First-principles data

## Si–Si cleavage through NH3-assisted water attack on Si(SiH3)3-SiH3 (a molecular model of silicon) in aqueous solution, 3 further explicit waters, etchant at 1 mol/L, associative path
ωB97M-V/SMD//B3LYP-D4 results
remark: this method missed its lab check; the change with temperature is unreliable
Δ‡G at 80 °C (greatest increase from the reactants or any preceding local minimum): 120.4 kJ/mol
log10 of the reaction rate per bond in 1/s from the Eyring equation at 80 °C with 1 M etchant: -4.9

## monoclinic HfO2, nearest-neighbor Ti_Hf–O_i pair, charge +1, spin 1/2, about C1 symmetry, nucleus: O with 3 Hf at 2.04 to 2.13 Å and 1 O at 2.33 Å, 2.33 Å from the atom with the most spin
r²SCAN on HSE06 geometries results
¹⁷O NQCC: 0.98 MHz
spin density integrated over the atom's Voronoi cell: 0.094 electrons

## hexagonal SiC (P6_3mc, hexagonal), C primary knock-on atom (PKA), 4H polytype, on one of the polytype's inequivalent sites, bonded to 4 Si, 192-atom cell at 0 K, kicked about 3° off [0001], 68° from pointing at a bonded neighbour, on a line that passes 0.2 Å from the Si atom 3.1 Å ahead
r²SCAN molecular dynamics results
maximum displacement of the primary knock-on atom after a recoil of 97.2 eV: 3.36 Å
maximum displacement of the primary knock-on atom after a recoil of 106 eV: 4.92 Å

## added sulfur atom in amorphous W2N, in one cell, at the most stable site, with nearby atoms W 2.31, W 2.37, W 2.46, W 2.47, W 2.53 Å away
r2SCAN results
remark: a most stable site has a host atom moved to another place, and a lower one may have been missed; a learned potential made the glass
Bader atomic charge q(S): -1.01 e
approx. partial volume V_S: 10.0 Å^3
greatest distance moved by a host atom (one of the nitrogen atoms): 3.62 Å

## clean, symmetrically dimerized (2×1) diamond(100) surface, surface C atom (bonded to 3 C, and to O of the adsorbate; 0.1 Å above the adsorbate-free surface's top heavy atom) beside intact adsorbed acetic acid, coverage 0.99 per nm²
PBEsol ΔSCF on r²SCAN+rVV10 geometries results
remark: a lower magnetic state wasn't used; at best metastable, as a reacted form is lower
C 1s binding energy (referenced to the vacuum level of the adsorbate-free surface, calibrated to one measured line): 291.64 eV
E_B(C 1s) − E_B(substrate C 1s): 0.58 eV

## amorphous multicomponent oxide with In, Ga and Zn cations in a mole ratio of 3:1:2, O atom (neighbours Zn at 2.05 Å (which has 4 O), In at 2.08 Å (5 O), In at 2.13 Å (5 O), Zn at 2.21 Å (4 O); 2.48 Å from the defect) at an O vacancy (charge +2; the missing O was bonded to 2 In and 1 Zn; nearest metals Zn at 2.2 Å, In at 2.3 Å, In at 2.4 Å, Zn at 2.7 Å and In at 3.0 Å), 1 eV broadening, energy scale calibrated to ZnO's measured peak
LAK with a full core hole on r²SCAN geometries results
remark: such values missed their lab check; a learned potential made the glass; includes a lasting rearrangement of the glass
photon energy at which the O K-edge absorption cross section first reaches 0.25 Mb: 531.40 eV
center of mass of the O K-edge XAS spectrum between 528 and 548 eV: 538.20 eV
photon energy of the 1st of 3 absorption maxima at the oxygen K edge: 533.8 eV
E_peak (O K-edge XAS, 2nd of 3 peaks): 536.6 eV
O K-edge absorption peak energy (3rd of 3 peaks): 540.1 eV

## gaseous YCl3(PMe3), name: trichloro(trimethylphosphine)yttrium
binary-encounter-Bethe (BEB) theory on G0W0 levels//ωB97X-D3(BJ) results
remark: not checked against measurements
total ionization cross section at an incident electron energy of 12 eV: 0.876 Å²
total ionization cross section at an incident electron energy of 15 eV: 4.71 Å²
total ionization cross section at an incident electron energy of 20 eV: 11.4 Å²
total ionization cross section at an incident electron energy of 30 eV: 20.3 Å²
total ionization cross section at an incident electron energy of 50 eV: 27.0 Å²
total ionization cross section at an incident electron energy of 70 eV: 27.9 Å²

## O vacancy near the interface of orthorhombic Hf0.5Zr0.5O2(100) on amorphous Al2O3, 1.3 Å into the amorphous Al2O3 from interface 1, total charge 0, reaction: the O vacancy + H2 → 2 H on its cations
r²SCAN+rVV10 results
remark: one path at one site in one model; the H2 is bound to the site; not checked against measurements
energy of the transition state relative to the final state: 2.15 eV

## cubic CdTe (F-43m, cubic), Sn_Cd substitutional defect at a 30° Shockley partial with Te core, Burgers vector 1/6⟨112⟩, line along ⟨110⟩, glide plane (111), lowest core structure found, one defect per 18.5 Å of line
dielectric-dependent r²SCAN hybrid on r²SCAN geometries results
remark: the same calculation in r2SCAN missed its lab check in Si; includes the potential of a charged line, which depends on the cell
defect–dislocation binding energy (>0 attractive), Fermi level 57% up the band gap, core charge +2, bulk charge +1: 0.81 eV

## reaction Ru(C6H6)(chd)* → Ru(chd)* + C6H6* on Al-terminated RuAl(100) precovered with 14.9 Al per nm², 1.61 nm² cell, chd: 1,3-cyclohexadiene
harmonic transition-state theory on rev-vdW-DF2 results
remark: this method missed its lab check on clean surfaces' barriers; the barrier may be too high, as the path starts above the reactants' lowest state; the layer is metastable; DFT didn't follow the whole path; may be too fast, as any rise to the separated fragments isn't counted
log10 k_fwd (s⁻¹) at 200 °C: -4.7
log10 k_fwd (s⁻¹) at 300 °C: -1.9
log10 k_fwd (s⁻¹) at 400 °C: 0.1
base-10 logarithm of the reactive sticking coefficient at 300 °C: -12.2

## parallel-plate capacitor of wurtzite-type Al0.67Sc0.33N(0001) with both Mo(110) plates grounded, 8 cation planes thick, ordered alloy with zigzag chains of the rarer cation, bcc Mo strained to fit the film, abrupt single-domain model, with Sc in place of all the outermost cations at its top interface, polarized away from the top interface
HSE06 band edges on the r²SCAN+rVV10 line-up results
remark: this method missed its lab check; carriers spilled into the film in r2SCAN+rVV10, so barriers and fields reflect a pinned band edge, not the interface
electron barrier Φ_e at the interface with negative bound polarization charge: -0.13 eV
conduction-band offset from the electrode Fermi level (P toward the interface): 1.94 eV
p-type Schottky barrier with polarisation pointing away from the interface: 4.53 eV
p-type Schottky barrier with polarisation pointing towards the interface: 2.45 eV

## a-Ga2O3, Ga atom (bonded to 5 O at 1.85 to 2.00 Å), defect-free, quenched sample 5
r²SCAN with semicore states results
remark: such values missed their lab check; a learned potential made the glass
C_Q (e²qQ/h) of ⁷¹Ga: -28.5 MHz

## amorphous Ga-Zn oxide (Ga:Zn = 5:1), O atom (bonded to 3 Ga; 2.73 Å from the defect) at an O vacancy holding one H (charge +1; as H on metal; the missing O was bonded to 2 Ga and 1 Zn; nearest metals Ga at 1.7 Å, Zn at 2.0 Å, Ga at 2.5 Å, Ga at 2.8 Å and Ga at 3.2 Å)
HSE06 on r²SCAN geometries results
remark: such values missed their lab check; a learned potential made the glass
C_Q(¹⁷O): 5.97 MHz

## an N vacancy near the interface of Si3N4 on GaN(1-100), 1.6 Å into the GaN from interface 2, at a site bonded to 4 Ga, Fermi level at the VBM of GaN, against N2 molecules
HSE06 results
remark: one site in one model; not converged with the cell's size; not checked against measurements
defect formation energy in charge state +3: -0.80 eV

## clean wurtzite ZnO(10-10), F atom (in FN; bonded to N) of reacted NF3 (split into FN (on O) and 2 × F (on Zn)), coverage 0.75 per nm²
r²SCAN ΔSCF on r²SCAN+rVV10 geometries results
remark: not checked against measurements; other products may be lower; less sure, as electrons probably drifted into a level that the hole pulls down
F 1s BE shift (reference: F attached to N in NF3 vapor): -4.20 eV
screening contribution to the F 1s binding energy shift with respect to F bound to N in gaseous NF3: -3.00 eV

## cubic TiN (Fm-3m, cubic), random substitution of titanium by molybdenum, 12.0 per 100 lattice sites, or 24% of the Ti sites
PBEsol results
closest Mo···Mo contact: 2.60 Å
d_min(Mo–Ti): 2.70 Å
d_min(Mo–N): 2.07 Å
closest Ti···Ti contact: 2.84 Å
d_min(Ti–N): 1.98 Å
closest N···N contact: 2.77 Å

## GaN(10-10) with all top-layer Ga and N atoms singly terminated by NH2 and H, respectively, etch step *Ga + *NH2 + HI(g) → *Ga-I + NH3(g) (HI turning NH2 into NH3), 0.99 nm² cell
HSE06-D3(BJ)//r²SCAN+rVV10 results
calculated electronic band gap of the thin slab prior to the step, with surface states included: 3.57 eV
E_HOMO − E_vac of the slab before reaction: -5.73 eV
lowest unoccupied level of the slab relative to the vacuum level before reaction: -2.15 eV
calculated thin-slab band gap including surface states after the reaction step and removal of any gaseous product: 3.58 eV
E_HOMO − E_vac of the slab (after the step, any gaseous product desorbed): -6.20 eV
E_LUMO − E_vac of the slab (after the step, any gaseous product desorbed): -2.62 eV

## amorphous oxide of Ga and Zn in the atomic ratio 1:1, Ga atom (bonded to 4 O at 1.83 to 1.88 Å) (the highest in coupling of 3 such), defect-free, quenched sample 6
r²SCAN with semicore states results
remark: such values missed their lab check; a learned potential made the glass
C_Q (e²qQ/h) of ⁷¹Ga: 11.2 MHz

## amorphous oxide of In and Ga in the atomic ratio 3:1, In atom (bonded to 4 O and 1 H; to 5 O without the defect; 1.93 Å from the defect) at an O vacancy with one H 3.7 Å away (charge -1; as H on metal; the missing O was bonded to 2 In and 1 Ga; the metals nearest to the vacant site are In at 2.0 Å, In at 2.0 Å, In at 3.4 Å, In at 3.4 Å and In at 3.5 Å)
r2SCAN results
remark: not checked against measurements; a learned potential made the glass; metals trap two of the electrons, and in HSE06 such forms are almost never as stable as charge +1; without the cell's charged background, about 0.2 eV higher per unit of positive charge; with the core hole its sign may differ
initial-state contribution to the In 1s binding energy shift from the average over In atoms in the defect-free film: -0.13 eV
In 1s BE shift (initial state only, same atom, defective minus pristine): -0.26 eV

## low-density a-InGaZnO4 (ρ = 5.24 g/cm³), O atom (bonded to 1 In and 2 Ga; to 1 In, 2 Ga and 1 Zn without the defect; 2.42 Å from the defect) at an O vacancy (charge +2; the missing O was bonded to 1 In, 1 Ga and 1 Zn; nearest metals Ga at 2.4 Å, In at 2.5 Å, Zn at 2.6 Å, Ga at 2.8 Å and Zn at 3.3 Å)
LAK on r²SCAN geometries results
remark: such values missed their lab check; a learned potential made the glass
C_Q(¹⁷O): 4.43 MHz

## gaseous HfF(OH)3, name: fluorotrihydroxohafnium
G0W0@ωB97X-D3(BJ)//ωB97X-D3(BJ) results
remark: not checked against measurements
binding energy of occupied level 7, counted from the highest, with levels of like energy grouped: 17.0 eV
binding energy of occupied level 8, counted from the highest, with levels of like energy grouped: 17.5 eV
binding energy of occupied level 9, counted from the highest, with levels of like energy grouped: 30.4 eV
binding energy of occupied level 10, counted from the highest, with levels of like energy grouped: 34.9 eV

## amorphous multicomponent oxide with In, Ga and Zn cations in a mole ratio of 3:2:1, O atom (bonded to 1 Ga and 2 Zn; 2.83 Å from the defect) at an O vacancy holding one H (charge -1; as H on metal; the missing O was bonded to 2 In, 1 Ga and 1 Zn; nearest metals Ga at 1.6 Å, In at 2.1 Å, In at 2.2 Å, Zn at 2.9 Å and Zn at 3.0 Å)
HSE06 on r²SCAN geometries results
remark: such values missed their lab check; a learned potential made the glass; it may ionize in a larger cell; metals trap two of the electrons, and in HSE06 such forms are almost never as stable as charge +1
C_Q(¹⁷O): -3.61 MHz

## iridium (100) surface, bare before adsorption, with 10.2 × 10¹⁴ S atoms/cm² adsorbed, removal of one surface atom as Ir(g), 1.18 nm² cell
RPBE//r²SCAN+rVV10 results
remark: not checked against measurements; an upper bound
energy cost of removal at the easiest site found, with any ligands abstracted from the surface: 7.13 eV

## cyclo[CH2CH2CH2CH2CH2CH2CH2CH2]* → cyclo[CH2CH2CH2CH2CH2CH2CH2CH]* + H* on Rh(100)
harmonic transition-state theory on optB88-vdW//rev-vdW-DF2 results
remark: the same calculation in rev-vdW-DF2 missed its lab check on barriers
log10 k_fwd (s⁻¹) at 200 °C: 8.6
log10 k_fwd (s⁻¹) at 300 °C: 9.3
log10 k_fwd (s⁻¹) at 400 °C: 9.9
log10 of the reverse rate constant in s⁻¹ at 300 °C, per site at unit coverages: 8.9
base-10 logarithm of the reactive sticking coefficient at 300 °C: 0.0